Calculated properties

compound	symmetry	theory	result
Rb2ReF6	P-3m1	r²SCAN shifted to the HSE06 gap	long-wavelength index of refraction 1.53; ε_inf 2.34; n at 589 nm 1.54; long-wavelength birefringence 0.022; birefringence (λ = 589 nm) 0.023; Abbe number Vd 74
RbInO	C2/m	r²SCAN+rVV10 shifted to the HSE06 gap	long-wavelength index of refraction 2.30; ε_inf 5.30; n at 589 nm 2.81; long-wavelength birefringence 0.266; birefringence (λ = 589 nm) 0.553; energy at which direct absorption first reaches 1 per micrometre 1.78 eV
C5H12N2O	C2/c	r²SCAN+rVV10 shifted to the HSE06 gap	long-wavelength index of refraction 1.61; ε_inf 2.59; n at 589 nm 1.63; long-wavelength birefringence 0.136; birefringence (λ = 589 nm) 0.147; Abbe number Vd 52
Cs2HgO2	I4/mmm	r²SCAN+rVV10 shifted to the HSE06 gap	long-wavelength index of refraction 1.84; ε_inf 3.39; n at 589 nm 1.89; long-wavelength birefringence 0.302; birefringence (λ = 589 nm) 0.353; Abbe number Vd 23
K2TlVO4	Pmmn	r²SCAN shifted to the HSE06 gap	long-wavelength index of refraction 1.92; ε_inf 3.70; n at 589 nm 1.98; long-wavelength birefringence 0.034; birefringence (λ = 589 nm) 0.034; Abbe number Vd 22
V2O4(OH)	C2/m	r²SCAN+U shifted to the HSE06 gap	long-wavelength index of refraction 2.19; ε_inf 4.82; n at 589 nm 2.60; long-wavelength birefringence 0.251; birefringence (λ = 589 nm) 1.163; energy at which direct absorption first reaches 1 per micrometre 1.81 eV
AgAsSe2	P3m1	r²SCAN+rVV10 shifted to the HSE06 gap	long-wavelength index of refraction 3.80; ε_inf 14.5; n at 589 nm 3.33; long-wavelength birefringence 0.842; birefringence (λ = 589 nm) 0.434; energy at which direct absorption first reaches 1 per micrometre 0.65 eV
C21H28Cl6O3	P1	r²SCAN+rVV10 shifted to the HSE06 gap	long-wavelength index of refraction 1.69; ε_inf 2.87; n at 589 nm 1.72; long-wavelength birefringence 0.108; birefringence (λ = 589 nm) 0.119; Abbe number Vd 39
Li3IrH6	Pnma	r²SCAN shifted to the HSE06 gap	long-wavelength index of refraction 1.96; ε_inf 3.86; n at 589 nm 2.01; long-wavelength birefringence 0.044; birefringence (λ = 589 nm) 0.054; Abbe number Vd 29
Ca5Y7Al16Cr2Si2O48	P1	r²SCAN+U shifted to the HSE06 gap	long-wavelength index of refraction 1.92; ε_inf 3.67; n at 589 nm 1.99; long-wavelength birefringence 0.061; birefringence (λ = 589 nm) 0.331; energy at which direct absorption first reaches 1 per micrometre 1.66 eV
ordered Rb0.625K0.375H	R-3m	r²SCAN+rVV10 shifted to the HSE06 gap	long-wavelength index of refraction 1.61; ε_inf 2.58; n at 589 nm 1.65; long-wavelength birefringence 0.000; birefringence (λ = 589 nm) 0.000; Abbe number Vd 17
Bi2Ga2Al2O9	Pbam	r²SCAN shifted to the HSE06 gap	long-wavelength index of refraction 1.98; ε_inf 3.92; n at 589 nm 2.02; long-wavelength birefringence 0.026; birefringence (λ = 589 nm) 0.028; Abbe number Vd 31